Simulation summary

With HSE06 on r²SCAN geometries, we obtain for an O atom (neighbours Ga at 1.86 Å (which has 4 O), Ga at 1.91 Å (4 O), Ga at 2.03 Å (5 O); 3.89 Å from the defect) at interstitial H (charge -1; as H on metal; nearest metals Ga at 1.6 Å, Ga at 1.9 Å, Ga at 2.8 Å, Ga at 2.9 Å and Ga at 2.9 Å) in Ga2O3 in the amorphous state (remark: such values missed their lab check; a learned potential made the glass; usually not the lowest form at this charge) a C_Q(¹⁷O) of 5.89 MHz and a η (EFG) of 0.62.

Calculations on an O atom (bonded to 2 Ga and 2 Zn; 3.20 Å from the defect) at an O vacancy holding two H (charge 0; as two H on metals; the missing O was bonded to 1 In, 1 Ga and 2 Zn; nearest metals Ga at 1.8 Å, Zn at 2.0 Å, In at 2.2 Å, Zn at 2.3 Å and In at 3.6 Å) in amorphous phase of InGaZnO4 (270 K/ps quench) with LAK on r²SCAN geometries (remark: such values missed their lab check; a learned potential made the glass) yield a C_Q(¹⁷O) of 4.46 MHz.

Calculations on an O atom (bonded to 1 In and 3 Zn; 2.98 Å from the defect) at an O vacancy (charge 0; the missing O was bonded to 2 Ga and 1 Zn; nearest metals Ga at 1.4 Å, Ga at 1.4 Å, Zn at 2.1 Å, In at 3.1 Å and Zn at 3.2 Å) in amorphous In-Ga-Zn oxide (In:Ga:Zn = 1:1:2) with DFT-r2SCAN (remark: such values missed their lab check; a learned potential made the glass) yield a C_Q(¹⁷O) of 2.62 MHz and a η (EFG) of 0.67.

Calculations on an O atom (bonded to 1 In and 3 Zn; 3.92 Å from the defect) at an O vacancy holding one H (charge -1; as H on metal; the missing O was bonded to 2 In and 2 Zn; nearest metals Zn at 1.9 Å, In at 1.9 Å, Zn at 2.3 Å, In at 2.6 Å and Zn at 3.7 Å) in amorphous phase of In-Ga-Zn-O with 2:1:3 cation stoichiometry with HSE06 on r²SCAN geometries (remark: such values missed their lab check; a learned potential made the glass; it may ionize in a larger cell; metals trap two of the electrons, and in HSE06 such forms are almost never as stable as charge +1) yield a C_Q(¹⁷O) of -1.80 MHz.

Calculations on an O atom (bonded to 2 In and 1 Ga; 3.96 Å from the defect) at interstitial H (charge -1; as H on metal; nearest metals In at 1.9 Å, In at 1.9 Å, Ga at 2.8 Å, Ga at 2.9 Å and In at 3.2 Å) in amorphous In-Ga-Zn oxide (In:Ga:Zn = 4:2:3) with HSE06 on r²SCAN geometries (remark: such values missed their lab check; a learned potential made the glass; usually not the lowest form at this charge) yield a C_Q(¹⁷O) of 5.18 MHz.

Calculations on an O atom (bonded to 3 In; 2.88 Å from the defect) at interstitial H (charge -1; as a hydroxyl; nearest metals In at 2.5 Å, In at 2.8 Å, In at 2.8 Å, In at 3.1 Å and In at 3.4 Å) in amorphous InZnO_x (In/Zn = 2/1) with LAK on r²SCAN geometries (remark: such values missed their lab check; a learned potential made the glass; metals trap two of the electrons, and in HSE06 such forms are almost never as stable as charge +1; includes a lasting rearrangement of the glass) yield a C_Q(¹⁷O) of 4.78 MHz.

Calculations on an O atom (bonded to 1 In, 1 Ga and 2 Zn; 2.96 Å from the defect) at an O vacancy holding two H (charge +2; as one H on metal and a hydroxyl; the missing O was bonded to 2 Ga and 1 Zn; nearest metals Ga at 1.7 Å, Zn at 1.9 Å, Ga at 2.5 Å, Ga at 3.1 Å and In at 3.5 Å) in amorphous In-Ga-Zn oxide (In:Ga:Zn = 1:3:2) with LAK on r²SCAN geometries (remark: such values missed their lab check; a learned potential made the glass) yield a C_Q(¹⁷O) of -4.23 MHz.

Calculations on an O atom (bonded to 3 Ga; 2.50 Å from the defect) at an O vacancy holding one H (charge -1; as H on metal; the missing O was bonded to 3 Ga; nearest metals Ga at 1.8 Å, Ga at 1.9 Å, Ga at 2.3 Å, Zn at 3.1 Å and Zn at 3.2 Å) in amorphous Ga-Zn oxide (Ga:Zn = 1:1) with HSE06 on r²SCAN geometries (remark: such values missed their lab check; a learned potential made the glass; metals trap two of the electrons, and in HSE06 such forms are almost never as stable as charge +1) yield a C_Q(¹⁷O) of 5.35 MHz.

With LAK on r²SCAN geometries, we obtain for an O atom (bonded to 1 In, 1 Ga and 1 Zn; 3.85 Å from the defect) at an O vacancy holding two H (charge 0; as two H on metals; the missing O was bonded to 2 In and 1 Ga; nearest metals Ga at 1.8 Å, In at 2.1 Å, Zn at 3.0 Å, In at 3.2 Å and Zn at 3.4 Å) in amorphous phase of In-Ga-Zn-O with 5:1:6 cation stoichiometry (remark: such values missed their lab check; a learned potential made the glass; includes a lasting rearrangement of the glass) a C_Q(¹⁷O) of -4.54 MHz.

With LAK on r²SCAN geometries, we obtain for an O atom (bonded to 2 In and 1 Ga; 3.96 Å from the defect) at an O vacancy (charge +2; the missing O was bonded to 3 In; nearest metals In at 2.3 Å, In at 2.4 Å, In at 2.5 Å, In at 2.8 Å and Ga at 3.7 Å) in amorphous InGaO_x (In/Ga = 3/1) (remark: such values missed their lab check; a learned potential made the glass) a C_Q(¹⁷O) of 3.72 MHz.

With DFT-r2SCAN, we obtain for an O atom (bonded to 3 Ga; 3.06 Å from the defect) at an O vacancy holding one H (charge -1; as H on metal; the missing O was bonded to 3 Ga; nearest metals Ga at 2.1 Å, Ga at 2.2 Å, Ga at 2.3 Å, Ga at 3.1 Å and Ga at 3.7 Å) in amorphous In-Ga oxide (In:Ga = 1:5) (remark: such values missed their lab check; a learned potential made the glass; metals trap two of the electrons, and in HSE06 such forms are almost never as stable as charge +1; includes a lasting rearrangement of the glass) a C_Q(¹⁷O) of 5.17 MHz and a η (EFG) of 0.45.

Calculations on an O atom (bonded to 3 In and 1 Zn; 2.72 Å from the defect) at interstitial H (charge -1; as H on metal; nearest metals Zn at 1.7 Å, Zn at 1.8 Å, In at 2.2 Å, Zn at 3.3 Å and Zn at 3.3 Å) in amorphous InZnO_x (In/Zn = 1/1) with LAK on r²SCAN geometries (remark: such values missed their lab check; a learned potential made the glass; usually not the lowest form at this charge; includes a lasting rearrangement of the glass; the sign means little, as η is near 1) yield a C_Q(¹⁷O) of -2.14 MHz.